Computed values

| Crystal | Symmetry | System | Method | Remark | Result |
|---|---|---|---|---|---|
| Ca2Ir4Ga3Sn | P-4m2, no. 115 | - | HSE06 | - | density of states within about 0.4 eV of the Fermi level 0.320 states/eV per atom |
| Ni3AgSn2Bi | Cm, no. 8 | (010) surface, 8.3 Å thick film | HSE06 | doubtful: it includes the strain energy of another functional's geometry | surface energy 0.92 J/m2 |
| Cd2Hg2S3Se | Pm, no. 6 | - | r2SCAN | - | bulk modulus 57 GPa |
| W2TiSi2C5 | P3m1 | - | PBEsol | - | density of states within about 0.4 eV of the Fermi level 0.434 states/eV per atom |
| NbMoN2 | P-6m2, no. 187 | neutral N vacancy defect, 36-atom supercell | r2SCAN+SOC | - | density of states within about 0.4 eV of the Fermi level 0.357 states/eV per atom |
| ThCd2 | P6/mmm | In substituting for Cd, 16.7% In | PBEsol | - | density of states within about 0.4 eV of the Fermi level 0.738 states/eV per atom |
| germanium(IV) oxide | C2/m, no. 12 | (001) surface, 10.6 Å thick film | HISS | - | electron affinity 4.74 eV |
| Al12Co2Ni | C2/m, no. 12 | - | r2SCAN | - | volume 14.7 Å³/atom |
| HfZrGe2 | Pmc21, no. 26 | - | r2SCAN+D3(BJ) | - | volume 18.2 Å³/atom |
| Cu2MoSe4 | I-42m, no. 121 | - | r2SCAN | doubtful: it includes the strain energy of another functional's geometry | formation energy -0.43 eV/atom |
| Ag2HgBr4 | I-42m | - | TASK | - | electron effective mass 0.49 m_e |
| K4Ta3BiO12 | Im-3m, no. 229 | - | AM05 | - | computed widest gap near the Fermi level 0.825 eV; computed gap between filled and empty levels 0.825 eV |
| BaMgGa3 | I-4m2, no. 119 | (100) surface, 6.8 Å thick film | r2SCAN | - | work function 3.56 eV |
| BaCaAuO2Cl | P2/m, no. 10 | - | PBEsol | - | hole mass (harmonic mean over directions) 2.681 m_e; shear modulus (Hill average) 18.25 GPa; Young's modulus (Hill average) 48.78 GPa; highest zone-centre vibration of the computed cell 602.4 cm⁻¹; energy of mixing from Ba2AuO2Cl and Ca2AuO2Cl in the R-3m structure 32.41 meV/atom; Poisson's ratio (Hill average) 0.336 |
| uranium nitride chloride | P4/nmm, no. 129 | (100) surface, 11.4 Å thick film | r2SCAN | - | magnetic moment 0.67 μB/atom |
| Ag3Te2 | P-421m, no. 113 | - | PET-OMAD-S (machine-learned potential) | without LO-TO splitting | highest zone-center phonon 160 cm-1 |